Q: What does HSE06-D3(BJ)//r2SCAN+rVV10 give for the reaction O-WF5* + AcOH → O-WF4(OAc)* + HF (co-reactant's ligand exchange; following O-H* + WF6 → O-WF5* + HF; the grafted W is bonded to one O of the surface) on α-cristobalite SiO2(101) with 4.9 single silanols per nm² (1.63 nm² cell) (remark: not checked against measurements)?
A: The energy change on reactant adsorption (adsorbed minus separated) is -0.96 eV, the energy of the separated products relative to the separated reactants is 0.16 eV, the energy of reaction ΔEr at the most favourable site studied (reactants and products both separated) is 0.13 eV, the ΔE_rxn from separated reactants to products still adsorbed on the surface is -0.33 eV and the desorption energy of the gas-phase product is 0.48 eV.